## amorphous In-Ga-Zn-O (In:Ga:Zn = 2:1:2), O atom (bonded to 2 In and 1 Zn at 1.93 to 2.20 Å), melt-quench model no. 6, without defects
HSE06 on r²SCAN geometries results
remark: such values missed their lab check; a learned potential made the glass
quadrupole coupling C_Q of ¹⁷O: 5.95 MHz

## a-In-Ga-O (cation ratio In:Ga = 1:2), O atom (bonded to 1 In and 2 Ga; 2.82 Å from the defect) at interstitial H (charge -1; as a hydroxyl; nearest metals Ga at 2.5 Å, Ga at 2.5 Å, Ga at 2.5 Å, Ga at 2.6 Å and In at 2.8 Å)
r²SCAN results
remark: such values missed their lab check; a learned potential made the glass; metals trap two of the electrons, and in HSE06 such forms are almost never as stable as charge +1; includes a lasting rearrangement of the glass
quadrupole coupling C_Q of ¹⁷O: 2.71 MHz
field-gradient asymmetry η: 0.28

## amorphous In-Ga oxide (In:Ga = 1:5), O atom (bonded to 3 Ga; 3.40 Å from the defect) at an O vacancy (charge 0; the missing O was bonded to 3 Ga; nearest metals Ga at 1.4 Å, Ga at 1.7 Å, Ga at 2.1 Å, Ga at 3.1 Å and Ga at 3.6 Å)
r²SCAN results
remark: such values missed their lab check; a learned potential made the glass
quadrupole coupling C_Q of ¹⁷O: 5.59 MHz
field-gradient asymmetry η: 0.67

## amorphous In-Ga-Zn-O (In:Ga:Zn = 2:1:1), O atom (bonded to 4 In; 3.11 Å from the defect) at an O vacancy with one H 2.6 Å away (charge -1; as H on metal; the missing O was bonded to 3 In; the metals nearest to the vacant site are In at 1.7 Å, In at 1.8 Å, In at 2.3 Å, In at 3.1 Å and Ga at 3.4 Å)
LAK on r²SCAN geometries results
remark: such values missed their lab check; a learned potential made the glass; it may ionize in a larger cell; metals trap two of the electrons, and in HSE06 such forms are almost never as stable as charge +1
quadrupole coupling C_Q of ¹⁷O: 2.53 MHz

## a-In-Ga-O (cation ratio In:Ga = 1:1), O atom (neighbours Ga at 1.82 Å (which has 4 O), Ga at 2.08 Å (4 O), In at 2.15 Å (6 O), In at 2.27 Å (6 O); 2.36 Å from the defect) at an O vacancy (charge 0; the missing O was bonded to 1 In and 2 Ga; nearest metals In at 1.5 Å, Ga at 1.8 Å, Ga at 2.5 Å, Ga at 3.0 Å and Ga at 3.6 Å)
r²SCAN results
remark: such values missed their lab check; a learned potential made the glass
quadrupole coupling C_Q of ¹⁷O: -3.27 MHz
field-gradient asymmetry η: 0.20

## amorphous In-Ga-Zn-O (In:Ga:Zn = 3:1:1), O atom (bonded to 4 In; 3.17 Å from the defect) at an O vacancy (charge +2; the missing O was bonded to 2 In and 1 Ga; nearest metals Ga at 2.1 Å, In at 2.2 Å, In at 2.3 Å, In at 3.1 Å and Zn at 3.4 Å)
LAK on r²SCAN geometries results
remark: such values missed their lab check; a learned potential made the glass
quadrupole coupling C_Q of ¹⁷O: 1.51 MHz

## a-Ga-Zn-O (cation ratio Ga:Zn = 2:1), O atom (bonded to 2 Ga and 2 Zn; 2.47 Å from the defect) (the lower in coupling of 2 such) at an O vacancy with one H 2.5 Å away (charge -1; as H on metal; the missing O was bonded to 2 Ga and 2 Zn; the metals nearest to the vacant site are Zn at 1.6 Å, Ga at 2.1 Å, Ga at 2.2 Å, Zn at 2.4 Å and Ga at 3.6 Å)
r²SCAN results
remark: such values missed their lab check; a learned potential made the glass; metals trap two of the electrons
quadrupole coupling C_Q of ¹⁷O: -3.11 MHz
field-gradient asymmetry η: 0.39

## a-In-Ga-O (cation ratio In:Ga = 2:1), O atom (bonded to 2 In and 2 Ga; 3.18 Å from the defect) at interstitial H (charge +1; as a hydroxyl; nearest metals Ga at 2.4 Å, Ga at 2.4 Å, Ga at 2.4 Å, In at 2.8 Å and In at 2.9 Å)
LAK on r²SCAN geometries results
remark: such values missed their lab check; a learned potential made the glass
quadrupole coupling C_Q of ¹⁷O: 1.57 MHz

## amorphous In-Ga-Zn-O (In:Ga:Zn = 2:1:3), O atom (bonded to 2 In and 2 Zn at 1.97 to 2.22 Å), melt-quench model no. 4, without defects
HSE06 on r²SCAN geometries results
remark: such values missed their lab check; a learned potential made the glass
quadrupole coupling C_Q of ¹⁷O: -2.23 MHz

## a-In-Zn-O (cation ratio In:Zn = 5:1), O atom (bonded to 4 In; 2.83 Å from the defect) at interstitial H (charge -1; as H on metal; nearest metals In at 1.9 Å, In at 2.0 Å, In at 2.9 Å, In at 3.1 Å and In at 3.3 Å)
r²SCAN results
remark: such values missed their lab check; a learned potential made the glass; usually not the lowest form at this charge; includes a lasting rearrangement of the glass
quadrupole coupling C_Q of ¹⁷O: -2.12 MHz
field-gradient asymmetry η: 0.68

## amorphous In-Ga-Zn-O (In:Ga:Zn = 10:1:1), O atom (bonded to 3 In and 1 Ga at 1.90 to 2.41 Å), melt-quench model no. 6, without defects
r²SCAN results
remark: such values missed their lab check; a learned potential made the glass; the sign means little, as η is near 1
quadrupole coupling C_Q of ¹⁷O: 2.34 MHz
field-gradient asymmetry η: 0.99

## a-In-Zn-O (cation ratio In:Zn = 2:1), O atom (bonded to 2 In and 2 Zn; 3.94 Å from the defect) at interstitial H (charge +1; as a hydroxyl; nearest metals In at 2.5 Å, In at 2.6 Å, Zn at 2.7 Å, In at 2.8 Å and Zn at 2.9 Å)
r²SCAN results
remark: such values missed their lab check; a learned potential made the glass; the sign means little, as η is near 1
quadrupole coupling C_Q of ¹⁷O: -2.01 MHz
field-gradient asymmetry η: 0.92

## a-In-Zn-O (cation ratio In:Zn = 1:5), O atom (bonded to 1 In and 3 Zn; 2.82 Å from the defect) at an O vacancy holding one H (charge +1; as H on metal; the missing O was bonded to 2 In and 2 Zn; nearest metals Zn at 2.0 Å, Zn at 2.0 Å, In at 2.2 Å, In at 2.9 Å and Zn at 3.2 Å)
r²SCAN results
remark: such values missed their lab check; a learned potential made the glass
quadrupole coupling C_Q of ¹⁷O: -2.72 MHz
field-gradient asymmetry η: 0.10

## a-Ga-Zn-O (cation ratio Ga:Zn = 1:5), O atom (bonded to 1 Ga and 3 Zn at 1.85 to 2.14 Å), melt-quench model no. 6, without defects
r²SCAN results
remark: such values missed their lab check; a learned potential made the glass
quadrupole coupling C_Q of ¹⁷O: -3.40 MHz
field-gradient asymmetry η: 0.82

## amorphous InGaZnO4 generated with a cooling rate of 3 K/ps, O atom (bonded to 1 In and 3 Zn; 3.78 Å from the defect) at an O vacancy (charge 0; the missing O was bonded to 2 In and 2 Zn; nearest metals In at 1.9 Å, In at 1.9 Å, Zn at 2.2 Å, Zn at 2.3 Å and Ga at 3.4 Å)
r²SCAN results
remark: such values missed their lab check; a learned potential made the glass
quadrupole coupling C_Q of ¹⁷O: -3.03 MHz
field-gradient asymmetry η: 0.62

## a-Ga-Zn-O (cation ratio Ga:Zn = 5:1), O atom (bonded to 3 Ga; 2.87 Å from the defect) at an O vacancy (charge +2; the missing O was bonded to 2 Ga and 1 Zn; nearest metals Ga at 2.0 Å, Ga at 2.1 Å, Zn at 2.5 Å, Ga at 3.6 Å and Zn at 3.7 Å)
r²SCAN results
remark: such values missed their lab check; a learned potential made the glass
quadrupole coupling C_Q of ¹⁷O: 4.67 MHz
field-gradient asymmetry η: 0.63